Simulation summary

With r²SCANh, we obtain for PbCu<sub>16</sub>Hg<sub>7</sub>Ge<sub>8</sub>S<sub>32</sub> (Cm) a D<sub>calc</sub> of 5.48 g cm⁻³ and an energy above the convex hull of competing phases of 9 meV per atom. Calculations on N<sub>8</sub>Te<sub>6</sub> (R-3) (nonmagnetic calculation) with DFT (r2SCAN) yield a D<sub>calc</sub> of 5.72 g cm⁻³ and an atomisation energy per atom of 2.71 eV atom⁻¹. With DFT (r2SCAN), we obtain for Sc<sub>5</sub>Rh<sub>2</sub> (P6<sub>3</sub>/mmc) a D<sub>calc</sub> of 5.09 g cm⁻³, an energy above the convex hull of competing phases of 35 meV per atom, an atomisation energy per atom of 5.04 eV atom⁻¹ and a N(E<sub>F</sub>) of 1.10 per eV per atom. With DFT (r2SCAN), we obtain for Ti<sub>4</sub>BN<sub>3</sub> (Pm-3m) a D<sub>calc</sub> of 5.14 g cm⁻³, an atomisation energy per atom of 6.54 eV atom⁻¹ and a N(E<sub>F</sub>) of 0.334 per eV per atom. With DFT (r2SCAN), we obtain for Ag<sub>2</sub>S<sub>3</sub> (Fdd2) a D<sub>calc</sub> of 4.39 g cm⁻³, an energy above the convex hull of competing phases of 86 meV per atom and an atomisation energy per atom of 2.91 eV atom⁻¹. Calculations on Mg<sub>8</sub>CdIr<sub>7</sub>F<sub>48</sub> (R-3) with DFT (r2SCAN) yield a D<sub>calc</sub> of 5.26 g cm⁻³, an energy above the convex hull of competing phases of 38 meV per atom, an atomisation energy per atom of 4.15 eV atom⁻¹ and a N(E<sub>F</sub>) of 0.46 per eV per atom. With DFT (r2SCAN), we obtain for Sr<sub>2</sub>SnSe<sub>4</sub> (Ama2) a D<sub>calc</sub> of 4.68 g cm⁻³, an energy above the convex hull of competing phases of 4 meV per atom and an atomisation energy per atom of 3.95 eV atom⁻¹. Calculations on IrAl31Sb8As24 (Cm) (no spin) with r²SCAN+rVV10 yield a D<sub>calc</sub> of 4.08 g cm⁻³ and an atomisation energy per atom of 3.87 eV atom⁻¹. With DFT (r2SCAN), we obtain for SmIr<sub>3</sub>B<sub>2</sub> (P6/mmm) a D<sub>calc</sub> of 15.29 g cm⁻³, an energy above the convex hull of competing phases of 20 meV per atom and a N(E<sub>F</sub>) of 0.29 per eV per atom. With r²SCAN+rVV10, we obtain for Sr<sub>6</sub>Bi<sub>3</sub>O (Cmc2<sub>1</sub>) a D<sub>calc</sub> of 4.96 g cm⁻³, an energy above the convex hull of competing phases of 147 meV per atom, an atomisation energy per atom of 3.58 eV atom⁻¹ and a N(E<sub>F</sub>) of 0.40 per eV per atom. With hybrid DFT (HSE06), we obtain for LiMg6CrO8 (P4/mmm) a D<sub>calc</sub> of 3.83 g cm⁻³ and an energy above the convex hull of competing phases of 40 meV per atom. With DFT (r2SCAN), we obtain for Y<sub>2</sub>MgCu<sub>2</sub> (P4/mbm) a D<sub>calc</sub> of 5.07 g cm⁻³, an energy above the convex hull of competing phases of -13 meV per atom, an atomisation energy per atom of 3.78 eV atom⁻¹ and a N(E<sub>F</sub>) of 1.07 per eV per atom. With DFT (r2SCAN), we obtain for Sr<sub>2</sub>CeMnO<sub>6</sub> (P2<sub>1</sub>/c) a D<sub>calc</sub> of 5.78 g cm⁻³, an energy above the convex hull of competing phases of 50 meV per atom and an atomisation energy per atom of 5.79 eV atom⁻¹. With DFT (r2SCAN), we obtain for CdIn2SnO6 (R3) a D<sub>calc</sub> of 7.19 g cm⁻³, an energy above the convex hull of competing phases of 22 meV per atom and an atomisation energy per atom of 4.32 eV atom⁻¹. With r²SCAN+rVV10, we obtain for AgZnGaSe3 (I-42d) a D<sub>calc</sub> of 5.59 g cm⁻³, an energy above the convex hull of competing phases of 15 meV per atom and an atomisation energy per atom of 3.27 eV atom⁻¹. With DFT (r2SCAN), we obtain for YMgGe (P-62m) a D<sub>calc</sub> of 4.67 g cm⁻³, an energy above the convex hull of competing phases of 80 meV per atom, an atomisation energy per atom of 3.92 eV atom⁻¹ and a N(E<sub>F</sub>) of 0.31 per eV per atom. With DFT (r2SCAN), we obtain for Mg<sub>2</sub>Ge<sub>3</sub>O<sub>8</sub> (P4<sub>3</sub>32) a D<sub>calc</sub> of 4.67 g cm⁻³, an energy above the convex hull of competing phases of 47 meV per atom and an atomisation energy per atom of 5.09 eV atom⁻¹. With DFT (PBEsol), we obtain for SrCuBi (P6<sub>3</sub>/mmc) a D<sub>calc</sub> of 7.46 g cm⁻³, an energy above the convex hull of competing phases of 49 meV per atom and a N(E<sub>F</sub>) of 0.05 per eV per atom. Calculations on BeSiP<sub>2</sub> (I-42d) with DFT (r2SCAN) yield a D<sub>calc</sub> of 2.46 g cm⁻³, an energy above the convex hull of competing phases of -153 meV per atom and an atomisation energy per atom of 4.26 eV atom⁻¹. With DFT-LDA, we obtain for Y<sub>3</sub>InN<sub>2</sub> (P6<sub>3</sub>/mmc) a D<sub>calc</sub> of 6.30 g cm⁻³, an energy above the convex hull of competing phases of 29 meV per atom and a N(E<sub>F</sub>) of 0.35 per eV per atom. Calculations on AgCuI<sub>2</sub> (I-42d) with DFT (r2SCAN) yield a D<sub>calc</sub> of 5.67 g cm⁻³, an energy above the convex hull of competing phases of 16 meV per atom and an atomisation energy per atom of 2.57 eV atom⁻¹. With DFT (r2SCAN), we obtain for Y3GaN (Pm-3m) a D<sub>calc</sub> of 5.48 g cm⁻³, an energy above the convex hull of competing phases of -15 meV per atom, an atomisation energy per atom of 5.12 eV atom⁻¹ and a N(E<sub>F</sub>) of 0.37 per eV per atom. Calculations on Ag<sub>8</sub>Zn<sub>4</sub>Al (C2/m) (nonmagnetic calculation) with DFT (r2SCAN) yield a D<sub>calc</sub> of 9.18 g cm⁻³, an atomisation energy per atom of 2.52 eV atom⁻¹ and a N(E<sub>F</sub>) of 0.245 per eV per atom. Calculations on Ra<sub>2</sub>Ti<sub>3</sub>Ta<sub>4</sub>O<sub>18</sub> (P2<sub>1</sub>/c) with DFT (r2SCAN) yield a D<sub>calc</sub> of 7.62 g cm⁻³, an energy above the convex hull of competing phases of -10 meV per atom and an atomisation energy per atom of 6.98 eV atom⁻¹. With DFT (r2SCAN), we obtain for Nb<sub>7</sub>P<sub>4</sub> (C2/m) a D<sub>calc</sub> of 7.41 g cm⁻³, an energy above the convex hull of competing phases of -3 meV per atom, an atomisation energy per atom of 6.30 eV atom⁻¹ and a N(E<sub>F</sub>) of 0.53 per eV per atom. With DFT (r2SCAN), we obtain for CrSb<sub>2</sub> (C2/c) a D<sub>calc</sub> of 6.42 g cm⁻³, an energy above the convex hull of competing phases of 163 meV per atom, an atomisation energy per atom of 2.79 eV atom⁻¹ and a N(E<sub>F</sub>) of 0.34 per eV per atom. Experimentally, CrSb2 (loellingite, Pnnm) has a density of 7.24 g/cm³. Calculations on VPd<sub>6</sub>Au (Fm-3m) with DFT (r2SCAN) yield a D<sub>calc</sub> of 12.13 g cm⁻³, an energy above the convex hull of competing phases of 60 meV per atom, an atomisation energy per atom of 4.23 eV atom⁻¹ and a N(E<sub>F</sub>) of 0.95 per eV per atom. With r²SCAN+rVV10, we obtain for Ga<sub>2</sub>MoO<sub>6</sub> (Pbcn) a D<sub>calc</sub> of 6.05 g cm⁻³, an energy above the convex hull of competing phases of 34 meV per atom and an atomisation energy per atom of 5.33 eV atom⁻¹. With r²SCAN+rVV10, we obtain for Cr<sub>15</sub>Ta<sub>16</sub>PoO<sub>88</sub> (R3m) a D<sub>calc</sub> of 5.16 g cm⁻³, an energy above the convex hull of competing phases of 26 meV per atom and an atomisation energy per atom of 6.01 eV atom⁻¹. Calculations on Rb3AuSi4 (Pmmn) with DFT (r2SCAN) yield a D<sub>calc</sub> of 3.67 g cm⁻³, an energy above the convex hull of competing phases of -38 meV per atom and an atomisation energy per atom of 3.25 eV atom⁻¹. Calculations on normal spinel MgGa<sub>2</sub>O<sub>4</sub> with DFT (r2SCAN) yield a D<sub>calc</sub> of 5.22 g cm⁻³, an energy above the convex hull of competing phases of 20 meV per atom and an atomisation energy per atom of 5.05 eV atom⁻¹. As measured, it has a density of 5.298 g/cm³ (spinel, X-ray density). With DFT (r2SCAN), we obtain for Co<sub>2</sub>Sn<sub>3</sub>S<sub>3</sub> (R-3) a D<sub>calc</sub> of 6.29 g cm⁻³, an energy above the convex hull of competing phases of -15 meV per atom and an atomisation energy per atom of 3.91 eV atom⁻¹.